DFT results

formula; space group; case; theory; remark; result
delafossite CuRhO2; -; temperature: 300; Boltzmann equation in r2SCAN+U; -; "average κ_lat (r2SCAN+U, 300 K) 72.1 W m-1 K-1; lowest directional κ_L at room temperature (r2SCAN+U, phonon BTE) 66.99 W m-1 K-1; lattice thermal conductivity anisotropy κ_max/κ_min at room temperature (r2SCAN+U, BTE) 1.11; average frequency-normalised phonon broadening at room temperature from r2SCAN+U Boltzmann transport calculations 0.61 %; wave-like tunneling fraction of the lattice thermal conductivity at room temperature from the Boltzmann transport equation with r2SCAN+U 0.10 %"
NaNiCr(PO4)2; Cm; temperature: 300; Boltzmann equation in r2SCAN+U; without scattering by spins; "average κ_lat (r2SCAN+U, 300 K) 4.60 W m-1 K-1; lowest directional κ_L at room temperature (r2SCAN+U, phonon BTE) 2.95 W m-1 K-1; lattice thermal conductivity anisotropy κ_max/κ_min at room temperature (r2SCAN+U, BTE) 1.87"
Mg1 Ni1 O6 Pt2; R3; temperature: 300; Boltzmann equation in r2SCAN+U; without scattering by spins; "average κ_lat (r2SCAN+U, 300 K) 20.9 W m-1 K-1; lowest directional κ_L at room temperature (r2SCAN+U, phonon BTE) 14.10 W m-1 K-1; lattice thermal conductivity anisotropy κ_max/κ_min at room temperature (r2SCAN+U, BTE) 1.72"
Be1 Cu1 O2; P42/mmc; temperature: 300; Boltzmann equation in r2SCAN+U; without scattering by spins; "average κ_lat (r2SCAN+U, 300 K) 70.9 W m-1 K-1; lowest directional κ_L at room temperature (r2SCAN+U, phonon BTE) 44.70 W m-1 K-1; lattice thermal conductivity anisotropy κ_max/κ_min at room temperature (r2SCAN+U, BTE) 1.88"
Bi1 Gd1 O7 Ti2; P21; temperature: 300; Boltzmann equation in r2SCAN+U; without scattering by spins; "average κ_lat (r2SCAN+U, 300 K) 1.61 W m-1 K-1; lowest directional κ_L at room temperature (r2SCAN+U, phonon BTE) 1.19 W m-1 K-1; lattice thermal conductivity anisotropy κ_max/κ_min at room temperature (r2SCAN+U, BTE) 1.77"
CuCdPt2O6; Cmmm; temperature: 300; Boltzmann equation in r2SCAN+U; without scattering by spins; "average κ_lat (r2SCAN+U, 300 K) 33.6 W m-1 K-1; lowest directional κ_L at room temperature (r2SCAN+U, phonon BTE) 21.98 W m-1 K-1; lattice thermal conductivity anisotropy κ_max/κ_min at room temperature (r2SCAN+U, BTE) 2.31"
NiGe(BO3)2; R-3; temperature: 300; Boltzmann equation in r2SCAN+U; without scattering by spins; "average κ_lat (r2SCAN+U, 300 K) 21.4 W m-1 K-1; lowest directional κ_L at room temperature (r2SCAN+U, phonon BTE) 17.15 W m-1 K-1; lattice thermal conductivity anisotropy κ_max/κ_min at room temperature (r2SCAN+U, BTE) 1.38"
Fe1 In1 Li1 O6 W1; P1; temperature: 300; Boltzmann equation in r2SCAN+U; without scattering by spins; "average κ_lat (r2SCAN+U, 300 K) 4.60 W m-1 K-1; lowest directional κ_L at room temperature (r2SCAN+U, phonon BTE) 4.27 W m-1 K-1; lattice thermal conductivity anisotropy κ_max/κ_min at room temperature (r2SCAN+U, BTE) 1.19"
Cu3 Li3 Mg15 Ni16 O38 Ta1; R3; temperature: 300; Boltzmann equation in r2SCAN+U; without scattering by spins; "average κ_lat (r2SCAN+U, 300 K) 5.88 W m-1 K-1; lowest directional κ_L at room temperature (r2SCAN+U, phonon BTE) 5.62 W m-1 K-1; lattice thermal conductivity anisotropy κ_max/κ_min at room temperature (r2SCAN+U, BTE) 1.14"
B2 Mg1 Mn1 O6; R-3; temperature: 300; Boltzmann equation in r2SCAN+U; without scattering by spins; "average κ_lat (r2SCAN+U, 300 K) 23.0 W m-1 K-1; lowest directional κ_L at room temperature (r2SCAN+U, phonon BTE) 15.27 W m-1 K-1; lattice thermal conductivity anisotropy κ_max/κ_min at room temperature (r2SCAN+U, BTE) 1.76"
Lu2 Ni2 O7; Fd-3m; temperature: 300; Boltzmann equation in r2SCAN+U; -; "average κ_lat (r2SCAN+U, 300 K) 8.36 W m-1 K-1; lowest directional κ_L at room temperature (r2SCAN+U, phonon BTE) 8.36 W m-1 K-1; lattice thermal conductivity anisotropy κ_max/κ_min at room temperature (r2SCAN+U, BTE) 1.00; mean relative phonon linewidth at room temperature (r2SCAN+U) 1.5 %; wave-like tunneling fraction of the lattice thermal conductivity at room temperature from the Boltzmann transport equation with r2SCAN+U 6.22 %"
Ni6 O8 Pt1; Fm-3m; temperature: 300; Boltzmann equation in r2SCAN+U; without scattering by spins; "average κ_lat (r2SCAN+U, 300 K) 17.4 W m-1 K-1; lowest directional κ_L at room temperature (r2SCAN+U, phonon BTE) 17.36 W m-1 K-1; lattice thermal conductivity anisotropy κ_max/κ_min at room temperature (r2SCAN+U, BTE) 1.00"
CoMnCr4O8; F-43m; temperature: 300; Boltzmann equation in r2SCAN+U; without scattering by spins; "average κ_lat (r2SCAN+U, 300 K) 39.5 W m-1 K-1; lowest directional κ_L at room temperature (r2SCAN+U, phonon BTE) 39.50 W m-1 K-1; lattice thermal conductivity anisotropy κ_max/κ_min at room temperature (r2SCAN+U, BTE) 1.00"
Co4 Ga1 Li1 O8; F-43m; temperature: 300; Boltzmann equation in r2SCAN+U; -; "average κ_lat (r2SCAN+U, 300 K) 79.6 W m-1 K-1; lowest directional κ_L at room temperature (r2SCAN+U, phonon BTE) 79.58 W m-1 K-1; lattice thermal conductivity anisotropy κ_max/κ_min at room temperature (r2SCAN+U, BTE) 1.00; average frequency-normalised phonon broadening at room temperature from r2SCAN+U Boltzmann transport calculations 0.29 %; wave-like tunneling fraction of the lattice thermal conductivity at room temperature from the Boltzmann transport equation with r2SCAN+U 0.51 %"
Au1 Co4 Cu3 O8; P-6m2; temperature: 300; Boltzmann equation in r2SCAN+U; -; "average κ_lat (r2SCAN+U, 300 K) 73.1 W m-1 K-1; lowest directional κ_L at room temperature (r2SCAN+U, phonon BTE) 41.40 W m-1 K-1; lattice thermal conductivity anisotropy κ_max/κ_min at room temperature (r2SCAN+U, BTE) 2.15; average frequency-normalised phonon broadening at room temperature from r2SCAN+U Boltzmann transport calculations 1.14 %; wave-like tunneling fraction of the lattice thermal conductivity at room temperature from the Boltzmann transport equation with r2SCAN+U 0.29 %"
Ba10AgAuV6O24; P-3; temperature: 300; Boltzmann equation in r2SCAN+U; -; "average κ_lat (r2SCAN+U, 300 K) 0.67 W m-1 K-1; lowest directional κ_L at room temperature (r2SCAN+U, phonon BTE) 0.61 W m-1 K-1; lattice thermal conductivity anisotropy κ_max/κ_min at room temperature (r2SCAN+U, BTE) 1.30; average frequency-normalised phonon broadening at room temperature from r2SCAN+U Boltzmann transport calculations 6.55 %; wave-like tunneling fraction of the lattice thermal conductivity at room temperature from the Boltzmann transport equation with r2SCAN+U 45.82 %"
Mn1 O4 Zn3; I-42m; temperature: 300; Boltzmann equation in r2SCAN+U; without scattering by spins; "average κ_lat (r2SCAN+U, 300 K) 33.3 W m-1 K-1; lowest directional κ_L at room temperature (r2SCAN+U, phonon BTE) 32.23 W m-1 K-1; lattice thermal conductivity anisotropy κ_max/κ_min at room temperature (r2SCAN+U, BTE) 1.05"
Bi1 O6 V1 W1; Pna21; temperature: 300; Boltzmann equation in r2SCAN+U; without scattering by spins; "average κ_lat (r2SCAN+U, 300 K) 2.02 W m-1 K-1; lowest directional κ_L at room temperature (r2SCAN+U, phonon BTE) 1.47 W m-1 K-1; lattice thermal conductivity anisotropy κ_max/κ_min at room temperature (r2SCAN+U, BTE) 1.72"
Mg1 Ni1 O2; R-3m; temperature: 300; Boltzmann equation in r2SCAN+U; without scattering by spins; "average κ_lat (r2SCAN+U, 300 K) 25.8 W m-1 K-1; lowest directional κ_L at room temperature (r2SCAN+U, phonon BTE) 22.71 W m-1 K-1; lattice thermal conductivity anisotropy κ_max/κ_min at room temperature (r2SCAN+U, BTE) 1.21"
Ag3 Co1 Mn1 Ni1 O6; C2; temperature: 300; Boltzmann equation in r2SCAN+U; without scattering by spins; "average κ_lat (r2SCAN+U, 300 K) 27.1 W m-1 K-1; lowest directional κ_L at room temperature (r2SCAN+U, phonon BTE) 23.45 W m-1 K-1; lattice thermal conductivity anisotropy κ_max/κ_min at room temperature (r2SCAN+U, BTE) 1.39"
Ni1 O3 Pt1; R-3; temperature: 300; Boltzmann equation in r2SCAN+U; without scattering by spins; "average κ_lat (r2SCAN+U, 300 K) 26.3 W m-1 K-1; lowest directional κ_L at room temperature (r2SCAN+U, phonon BTE) 18.86 W m-1 K-1; lattice thermal conductivity anisotropy κ_max/κ_min at room temperature (r2SCAN+U, BTE) 1.59"
Co2 Hg1 O4; Fd-3m; temperature: 300; Boltzmann equation in r2SCAN+U; -; "average κ_lat (r2SCAN+U, 300 K) 11.1 W m-1 K-1; lowest directional κ_L at room temperature (r2SCAN+U, phonon BTE) 11.13 W m-1 K-1; lattice thermal conductivity anisotropy κ_max/κ_min at room temperature (r2SCAN+U, BTE) 1.00; average frequency-normalised phonon broadening at room temperature from r2SCAN+U Boltzmann transport calculations 1.27 %; wave-like tunneling fraction of the lattice thermal conductivity at room temperature from the Boltzmann transport equation with r2SCAN+U 5.19 %"
CuBe2CoO4; P-3m1; temperature: 300; Boltzmann equation in r2SCAN+U; -; "average κ_lat (r2SCAN+U, 300 K) 123.8 W m-1 K-1; lowest directional κ_L at room temperature (r2SCAN+U, phonon BTE) 60.48 W m-1 K-1; lattice thermal conductivity anisotropy κ_max/κ_min at room temperature (r2SCAN+U, BTE) 2.57; average frequency-normalised phonon broadening at room temperature from r2SCAN+U Boltzmann transport calculations 0.36 %; wave-like tunneling fraction of the lattice thermal conductivity at room temperature from the Boltzmann transport equation with r2SCAN+U 0.17 %"
spinel magnesium cobaltite; -; temperature: 300; Boltzmann equation in r2SCAN+U; -; "average κ_lat (r2SCAN+U, 300 K) 68.6 W m-1 K-1; lowest directional κ_L at room temperature (r2SCAN+U, phonon BTE) 68.60 W m-1 K-1; lattice thermal conductivity anisotropy κ_max/κ_min at room temperature (r2SCAN+U, BTE) 1.00; average frequency-normalised phonon broadening at room temperature from r2SCAN+U Boltzmann transport calculations 0.38 %; wave-like tunneling fraction of the lattice thermal conductivity at room temperature from the Boltzmann transport equation with r2SCAN+U 1.60 %"
Ra2FeWO6; I4/mmm; temperature: 300; Boltzmann equation in r2SCAN+U; without scattering by spins; "average κ_lat (r2SCAN+U, 300 K) 5.10 W m-1 K-1; lowest directional κ_L at room temperature (r2SCAN+U, phonon BTE) 4.62 W m-1 K-1; lattice thermal conductivity anisotropy κ_max/κ_min at room temperature (r2SCAN+U, BTE) 1.29"
Cu3WO6; Pa-3; temperature: 300; Boltzmann equation in r2SCAN+U; without scattering by spins; "average κ_lat (r2SCAN+U, 300 K) 1.60 W m-1 K-1; lowest directional κ_L at room temperature (r2SCAN+U, phonon BTE) 1.60 W m-1 K-1; lattice thermal conductivity anisotropy κ_max/κ_min at room temperature (r2SCAN+U, BTE) 1.00"
Mg4 O5 V1; P63/mmc; -; Boltzmann equation in r2SCAN+U; without scattering by spins; average κ_lat (r2SCAN+U, 300 K) 25.9 W m-1 K-1
Na2 Ni1 O4 Pb1; P4122; temperature: 300; Boltzmann equation in r2SCAN+U; without scattering by spins; "average κ_lat (r2SCAN+U, 300 K) 4.62 W m-1 K-1; lowest directional κ_L at room temperature (r2SCAN+U, phonon BTE) 4.14 W m-1 K-1; lattice thermal conductivity anisotropy κ_max/κ_min at room temperature (r2SCAN+U, BTE) 1.35"
Al1 Cr1 Mo1 O6; P42nm; temperature: 300; Boltzmann equation in r2SCAN+U; without scattering by spins; "average κ_lat (r2SCAN+U, 300 K) 16.7 W m-1 K-1; lowest directional κ_L at room temperature (r2SCAN+U, phonon BTE) 16.60 W m-1 K-1; lattice thermal conductivity anisotropy κ_max/κ_min at room temperature (r2SCAN+U, BTE) 1.01"
Mg1 Ni1 O3; R-3; temperature: 300; Boltzmann equation in r2SCAN+U; -; "average κ_lat (r2SCAN+U, 300 K) 24.5 W m-1 K-1; lowest directional κ_L at room temperature (r2SCAN+U, phonon BTE) 18.81 W m-1 K-1; lattice thermal conductivity anisotropy κ_max/κ_min at room temperature (r2SCAN+U, BTE) 1.45; average frequency-normalised phonon broadening at room temperature from r2SCAN+U Boltzmann transport calculations 0.72 %; wave-like tunneling fraction of the lattice thermal conductivity at room temperature from the Boltzmann transport equation with r2SCAN+U 1.07 %"
Zn2W3O8; P63mc; temperature: 300; Boltzmann equation in r2SCAN+U; -; "average κ_lat (r2SCAN+U, 300 K) 11.8 W m-1 K-1; lowest directional κ_L at room temperature (r2SCAN+U, phonon BTE) 6.88 W m-1 K-1; lattice thermal conductivity anisotropy κ_max/κ_min at room temperature (r2SCAN+U, BTE) 2.07; average frequency-normalised phonon broadening at room temperature from r2SCAN+U Boltzmann transport calculations 1.09 %; wave-like tunneling fraction of the lattice thermal conductivity at room temperature from the Boltzmann transport equation with r2SCAN+U 2.02 %"
Cu5 O12 Rb5; C2/m; temperature: 300; Boltzmann equation in r2SCAN+U; -; "average κ_lat (r2SCAN+U, 300 K) 0.85 W m-1 K-1; lowest directional κ_L at room temperature (r2SCAN+U, phonon BTE) 0.68 W m-1 K-1; lattice thermal conductivity anisotropy κ_max/κ_min at room temperature (r2SCAN+U, BTE) 1.45; average frequency-normalised phonon broadening at room temperature from r2SCAN+U Boltzmann transport calculations 5.88 %; wave-like tunneling fraction of the lattice thermal conductivity at room temperature from the Boltzmann transport equation with r2SCAN+U 27.25 %"